Task: estimate the LAK on r2SCAN geometries result for a Zn atom (bonded to 5 O at 2.01 to 2.13 Å) in underdense amorphous InGaZnO4 of density 5.24 g/cm³ (non-defective cell, melt-quench realization 4) (remark: such values missed their lab check; a learned potential made the glass).
Answer: ⁶⁷Zn quadrupolar coupling constant C_Q 22.9 MHz